First-principles data

crystal, symmetry, case, method, remark, result
wurtzite AlN, P63mc, "Y on Al's site next to interstitial N, charge 0, spin 1/2, about Cs symmetry, nucleus: Al with 4 N at 1.79 to 1.88 Å, 1.79 Å from the atom with the most spin, mean of 2 alike", DD-PBE0 on HSE06 geometries, the isotropic part lacks core polarization, ²⁷Al Fermi contact coupling A_iso 29.5 MHz; axial part b of the aluminum-27 hyperfine interaction (A∥ = A_iso + 2b) 6.60 MHz
substitutional La on the Mo site in freestanding 2H-MoTe2 monolayer, -, -, rev-vdW-DF2, "a lower bound, as the guest's own compounds aren't counted; not checked against measurements", "formation energy when neutral (Mo-rich, with La from double-hcp La) 0.18 eV; formation energy when neutral (Te-rich, with La from double-hcp La) -0.35 eV"
the gas-phase oxidative addition Rh(acac)(cod) + CH3OH → RhH(CH3O)(acac)(cod), -, "acac: acetylacetonate, cod: 1,5-cyclooctadiene", r²SCAN-D4//ωB97X-D3(BJ), "the same calculation in ωB97M-V missed its lab check on transition metals' reaction enthalpies; a species has a lower, rearranged form", heat of reaction ΔH at 298 K 66.7 kJ mol⁻¹
clean surface of InGaZnO4 in the amorphous phase, -, "C atom (bonded to 3 H and C; one of 2 alike) of intact adsorbed iPrOH, areal coverage of 0.86 per square nanometer", PBEsol ΔSCF on r²SCAN+rVV10 geometries, "not checked against measurements; one small patch, and a learned potential made the glass", "core-level C 1s binding-energy shift relative to C bonded to 3 H and C in gaseous iPrOH, a mean over 2 such atoms -0.13 eV"
the gas-phase ligand exchange GeCl4 + Ga(CH3)3 → GeCl3CH3 + Ga(CH3)2Cl, -, -, ωB97X-D3(BJ), -, R_Ge–Cl (reacting bond in reactant 1) 2.11 Å; MBO of the reacting Ge–Cl bond in reactant 1 1.12; net charge on the Ge atom in reactant 1 by Hirshfeld partitioning 0.42 e; second reactant's reacting Ga–C bond length 1.97 Å; MBO(Ga–C) for the reacting bond in the second reactant 1.03; Hirshfeld atomic charge q(Ga) in the second reactant 0.52 e
corundum (Al2O3), -, "Ir_Al, charge -3, spin 1/2, about C1 symmetry, nucleus: Al with 3 O at 1.79 to 1.81 Å, 2.34 Å from the atom with the most spin", DD-PBE0 on HSE06 geometries, "this charge is never the stable one; the sign means little, as η is near 1", quadrupole coupling constant CQ(²⁷Al) 4.58 MHz
MgO, Fm-3m, "Sc on Mg's site next to Ti on Mg's site, charge +1, spin 1, about C2v symmetry, nucleus: O with 4 Mg at 2.07 to 2.16 Å, 1 Sc at 2.11 Å and 1 Ti at 2.15 Å, 2.15 Å from the atom with the most spin, mean of 2 alike", DD-PBE0 on HSE06 geometries, -, isotropic ¹⁷O HFCC 2.10 MHz; anisotropic part b of the ¹⁷O hyperfine interaction (A∥ = a_iso + 2b) 1.66 MHz; ¹⁷O NQCC 0.70 MHz; net spin within the atom's Voronoi cell 0.052 electrons
α-cristobalite SiO2(101) surface with 4.9 NH2 groups per nm², -, "C atom (in C4H10AlO; bonded to H, O and 2 C) of the adsorbed product of the step N-H* + AlMe2(OiPr) → N-AlMe(OiPr)* + CH4, areal coverage of 0.61 per square nanometer", r²SCAN on r²SCAN+rVV10 geometries, "one of several forms of this termination; the surface is metastable, as it has a lower form; the product may have lower forms", net Bader charge of the carbon atom in the ground state 0.65 e; Bader charge of C with the core hole (hole charge included) -0.53 e; increase in the adsorbate's Bader electron population with the core hole (an overestimate of the charge transfer) 0.09
fluorinated TiO2(101) (anatase) bearing 5.2 terminal F/nm² and 5.2 bridging F/nm², -, "etch step *TiF + *O + HF(g) + HF(g) → *TiF-F + *O-H + HF(g), where F is shared with Ti (HF splitting its H-F bond over TiF and O, with a second HF as the proton's relay), at a site with one Ti that starts bonded to O at 1.86, O at 1.93, O at 1.93, O at 1.96, O at 2.00 and F at 1.98 Å, 1.16 nm² cell", HSE06-D3(BJ)//r²SCAN+rVV10, not checked against measurements, total adsorption energy of the two co-adsorbed reactants (negative for exothermic adsorption) -0.58 eV; relative energy of the separated products (separated reactants = 0) 0.72 eV; adsorbed product complex energy with respect to the isolated reactants 0.42 eV; E_des of the gaseous product 0.30 eV
a-InGaZnO (In:Ga:Zn = 3:1:1), -, "Ga atom (bonded to 4 O at 1.80 to 1.85 Å), pristine, quenched model 5", LAK on r²SCAN geometries, such values missed their lab check; a learned potential made the glass, ⁷¹Ga quadrupole coupling constant (C_Q) -16.6 MHz
rock salt AlN with Be on 12.5% of the cation sites and Zr on 12.5% of the cation sites, -, "stress-free, one quasi-random Al36Be6Zr6N48 cell", LDA, not checked against measurements, cell length a 4.101 Å
clean (0001) surface of β-Si3N4, -, "N atom (in C5H16NSi2; bonded to H and 2 Si, and to Si of the surface; donating an H bond to N) of reacted SiMe3(NHSiMe3) (split into C5H16NSi2 (on N and Si) and CH3 (on Si)), areal coverage of 0.67 per square nanometer", PBEsol ΔSCF on r²SCAN+rVV10 geometries, "its lab check passed, but had no case like this; the surface is metastable, as it has a lower form; other products may be lower", BE(N 1s) relative to E_vac of the surface prior to adsorption (single-line experimental calibration) 404.57 eV; ΔBE(N 1s) vs. the substrate peak 1.75 eV